Simulation summary

With HSE06, we obtain for YSc$_2$InC (space group No. 123) a C$_{33}$ of 219.9 GPa, a C$_{44}$ of 75.68 GPa, a Hill-averaged Poisson ratio of 0.166, a longitudinal wave velocity of the polycrystalline aggregate of 6.473 km s⁻¹, a transverse acoustic velocity v$_T$ in polycrystalline form of 4.096 km s⁻¹ and an elastic Debye temperature θ$_D$ of 491.1 K.

Calculations on La3Zn4Si2 (space group P-62m) with HSE06 yield a C$_{33}$ of 127.9 GPa, a C$_{44}$ of 62.39 GPa and a Hill-averaged Poisson ratio of 0.315.